Calculated properties

crystal  space group  case  functional  energy of adsorption of CO using the density functional chosen for this attempt [eV]
NdHf2F11  Ibam, #72  (100) surface  DFT-r2SCAN  -0.46